*TaI5 → *TaI4 + *I on Al3Ta(110) (Al-terminated) was studied in r2SCAN+rVV10//rev-vdW-DF2 (remark: the same calculation in rev-vdW-DF2 missed its lab check), where its intrinsic activation energy of the surface step, from the adsorbed reactant equals 0.36 eV and its apparent activation energy relative to the gas-phase reactant equals -2.53 eV. A metal with a share of the trapped electrons at an O vacancy (charge 0) in gallium zinc oxide (amorphous, 1 Ga per 2 Zn) was studied in r²SCAN (remark: such values missed their lab check; a learned potential made the glass; some sites include a lasting rearrangement of the glass), where its ⁷¹Ga nuclear quadrupole coupling constant C_Q (mean absolute value, 9 sites with Ga in that position) equals 22.4 MHz, its minimum absolute ⁷¹Ga quadrupolar coupling constant C_Q among 9 sites where that atom is Ga equals 12.9 MHz, its greatest absolute value of e²qQ/h (C_Q) for ⁷¹Ga among 9 such sites occupied by gallium equals 29.8 MHz and its 1σ scatter in the magnitude of C_Q(⁷¹Ga) over 9 sites occupied by Ga equals 6.5 MHz.